Calculated properties

HSE06 predicts that Se replacing Ni (SeNi) in spinel nickel germanate (1 in 8) has a calculated largest eigenvalue gap in the neighborhood of the Fermi level of 2.112 eV, a calculated energy separation between the highest filled and lowest empty states of 2.112 eV, a total spin magnetic moment of the cell of 14 μB and a maximum spin magnetic moment on a single atom of 1.754 μB.
MEAM (force field) predicts that Fe7Co2 (#164) has an average volume per atom of 11.6 Å³/atom.
r²SCAN gives Mn2Fe2PdNi (#38) a mean density of states in a window of roughly ±0.4 eV centred on E_F of 0.850 states/eV per atom, a spin polarisation near the Fermi level of -40.72 % and a maximum spin magnetic moment on a single atom of 3.427 μB.
PET-OMat-S (machine-learned potential) gives MnAu3 (#139) a c44 of 47.24 GPa, a Voigt-Reuss-Hill Poisson ratio ν_VRH of 0.406, a v_L (polycrystal) of 3.153 km/s, a S-wave velocity of the polycrystalline material of 1.257 km/s and an elastic-constant Debye temperature T_D of 164.3 K.
MS1 gives LaAuSi (P-6m2) a calculated E_gap of 0.00 eV.
r2SCAN+rVV10 predicts that the neutral Si vacancy (VSi) (site 3 of 3) in ScNiSi3 (#65) (50-atom cell, from the pure elements) has an energy of formation of 2.40 eV.
TM predicts that Ti replacing Ta (TiTa) in Ta2Co (#140) (1 in 16) has a mean density of states in a window of roughly ±0.4 eV centred on E_F of 0.947 states/eV per atom.
PBEsol gives Ce substituting for La (site 2 of 2) in SrLa2SnO6 (R3) (1 in 8) an energy of substitution of 0.66 eV.